DFT results

crystal; symmetry; method; result
Ag5Sb3; Cmmm; r²SCAN; resistivity–mean free path product along the worst axis 19.6 ×10⁻¹⁶ Ω m²
BiCuSCl2; Cmcm; r²SCAN shifted to the HSE06 gap; "refractive index extrapolated to infinite wavelength 2.64; high-frequency dielectric constant 6.99; index of refraction at 589 nm 2.98; birefringence in the long-wavelength limit 0.168; optical birefringence at 589 nm 0.347; optical absorption edge at 1 μm⁻¹ (direct transitions only) 2.10 eV"
rhombohedral NaAsF6; R-3; r²SCAN shifted to the HSE06 gap; "optical absorption edge at 1 μm⁻¹ (direct transitions only) 8.76 eV; theoretical blueshift of the absorption onset from the bandgap 0.48 eV; optical absorption edge at 10 μm⁻¹ (direct transitions only) 9.06 eV; direct-transition absorption coefficient α(589 nm) 0.00 per μm; ideal solar cell efficiency for a 0.5 μm thick absorber with direct absorption only 0.0 %"
CsK2Ag3Bi2; R-3m; r²SCAN+rVV10; effective mass of electrons 0.26 m_e
C34H26Co2N8O10; P-1; r²SCAN+rVV10; net magnetization 0.0 μB/atom
Li2UCl5; Pmmn; HSE; theoretical direct band gap 3.06 eV
La3GaP; C2/m; r²SCAN+rVV10; highest spin moment in any atom-centred sphere 0.20 μ_B
Na2HfBr6; P-31m; r²SCAN+rVV10; V/N 30 A^3/atom